First-principles data

Formula & Space group & System & Method & Remark & Result \\
\hline
CuAu-I ordered InGaAs2 & P-4m2 & Ti on Ga's site, net spin 0 μB at charge +1 and 1 μB at charge 0 & HSE06 & - & mass-weighted displacement ΔQ between the charge states (+1/0) 1.64 amu^½ Å; largest displacement of an atom between the charge states (+1/0) 0.06 Å \\
one Na atom on free-standing monolayer 1H-MoS2 with one S vacancy in the upper face, at 6% biaxial tension & - & - & rev-vdW-DF2 on r2SCAN+rVV10 geometries & not checked against measurements & barrier to pass through the sheet from where it lands (from above) 3.64 eV; barrier to pass through the sheet from where it lands (from below) 3.50 eV \\
GaN(0001) at 3 F per 4 top-layer Ga, in which 5.7 N atoms per nm² have each been replaced by 3 F & - & reaction N(surface) + 3 HF(g) → 3 F(surface) + NH3(g), 1.05 nm² supercell & r2SCAN+rVV10 & not checked against measurements; a rebuilt layer, which a real surface needn't reach; the polar slab has an unscreened field & mean reaction energy (from zero up to this coverage) -2.64 eV; mean reaction energy (from 3.8 per nm² up to this coverage) -2.01 eV \\
SiO$_2$ (amorphous, free surface OH: 1.4 nm⁻²) & - & etch step (*O)Si(OH)3 + H2O(g) + H2O(g) → *OH + H2O(g) + Si(OH)4(g) (H2O breaking the last Si-O back bond, with a second H2O as the proton's relay; once the site has reacted with 2 H2O), scission of the 1.64 Å bond at the Si with starting Si-O bonds of 1.62, 1.62, 1.63 and 1.64 Å, in-plane cell area 1.45 nm² & r2SCAN+rVV10 & one patch of a glass that a learned potential made; one site of one small amorphous model; the surface is metastable, as it has a lower form & theoretical gap of the thin slab with its surface states (before the step) 5.63 eV; theoretical gap of the thin slab with its surface states (at the transition state) 5.58 eV; theoretical gap of the thin slab with its surface states (after the step, with any gaseous product gone) 5.67 eV \\
GeSe$_2$ (amorphous) & - & reaction Se-Se + HCl → Se-Cl + H-Se of one molecule with one Se-Se bond, at one 2.35 Å bond picked as typical, with the attacked Se bonded to 1 Se and 1 Ge, and the leaving Se to 1 Se and 1 Ge at an angle of 96° to the bond, before the molecule comes & r2SCAN+rVV10 & a learned potential made the glass & Bader charge of the attacked Se -0.24 e; Bader charge of the leaving Se -0.18 e \\
amorphous In-Ga-Zn-O (In:Ga:Zn = 3:2:1) & - & O atom (neighbours Ga at 1.85 Å (which has 4 O), In at 2.21 Å (6 O), In at 2.21 Å (6 O), Ga at 2.22 Å (5 O)), defect-free quenched configuration #4, spectral broadening 1 eV, measured ZnO peak used as the energy calibration standard & LAK with a full core hole on r2SCAN geometries & such values missed their lab check; a learned potential made the glass & onset of the O K-edge absorption (where the cross-section reaches 0.25 Mb) 531.86 eV; centroid of the O K-edge absorption (over 528 to 548 eV) 538.63 eV; peak energy of the O K-edge absorption (1st of 3 peaks) 534.4 eV; peak energy of the O K-edge absorption (2nd of 3 peaks) 537.9 eV; peak energy of the O K-edge absorption (3rd of 3 peaks) 543.4 eV \\
the reaction MoO2(acac)2* → MoO2(acac)* + acac* on Mo(110) precovered with 4.6 H per nm² & - & 1.75 nm² cell, acac: acetylacetonate & harmonic transition-state theory on rev-vdW-DF2 & this method missed its lab check on clean surfaces' barriers; an adsorbed state may be short-lived; the barrier may be too high, as the path starts above the reactants' lowest state; only an estimate, as no saddle converged; may be too fast, as any rise to the separated fragments isn't counted; further bonds break past the saddle & log10 of the forward rate constant in s⁻¹ (200 °C) 2.0; log10 of the forward rate constant in s⁻¹ (300 °C) 4.0; log10 of the forward rate constant in s⁻¹ (400 °C) 5.3 \\
HfO$_2$(001) (monoclinic, clean surface) & - & surface Hf atom (bonded to 4 O and H; 0.9 Å below the adsorbate-free surface's top heavy atom) beside intact adsorbed B2H6, θ = 0.95 nm⁻² & HSE06 ΔSCF on r2SCAN+rVV10 geometries & its lab check passed, but had no case like this; the surface is metastable, as it has a lower form; its calibration, in a metal, may not carry over; at best metastable, as a reacted form is lower; a bond of the surface opens; less sure for a transition metal in a compound & core-level Hf 4f7/2 binding energy (from the vacuum level of the adsorbate-free surface, calibrated to one measured line) 22.47 eV \\